Simulation summary

Crystal & Case & Functional & Remark & Result \\
\hline
restructured form of amorphous SiO2 with F & one impact of a neutral 50 eV Ar atom, incident along the normal, aimed at a point 0.1 Å from the middle of the widest gap between the top atoms, on a line that passes 1.84 Å from F 0.5 Å below the top and 1.56 Å from O 1.2 Å below the top, slab at 0 K, depths below the host's highest atom, negative above it & r2SCAN molecular dynamics & one trajectory, not a mean; a learned potential made the glass & depth of the projectile (at 539.3 fs) 5.99 Å \\
clean Si(100) surface with the p(2×2) buckled-dimer reconstruction & one impact of a neutral 50 eV Ar atom, incident at 55° from the normal, on a line that passes 1.52 Å from Si 0.7 Å below the top and 1.34 Å from Si 1.4 Å below the top, slab at 0 K, depths below the host's highest atom, negative above it & r2SCAN molecular dynamics & one trajectory, not a mean & depth of the projectile (at 26 fs) -1.56 Å; depth of the projectile (at 30.2 fs) -1.20 Å; depth of the projectile (at 48.4 fs) -0.18 Å; depth of the projectile (at 51.8 fs) -0.09 Å; depth of the projectile (at 98.7 fs) -0.22 Å; depth of the projectile (at 179.8 fs) -1.39 Å \\
bare m-HfO2(-111) surface & one impact of a neutral 25 eV Br atom, incident along the normal, aimed at a point 0.1 Å from the highest Hf atom, on a line that passes 1.69 Å from O at the top and 0.10 Å from Hf 0.9 Å below the top, slab at 0 K, depths below the host's highest atom, negative above it & r2SCAN molecular dynamics & one trajectory, not a mean & depth of the projectile (at 53.3 fs) -0.79 Å; depth of the projectile (at 72.8 fs) -1.41 Å; depth of the projectile (at 92.2 fs) -2.02 Å; depth of the projectile (at 113.1 fs) -2.67 Å; depth of the projectile (at 134.4 fs) -3.30 Å \\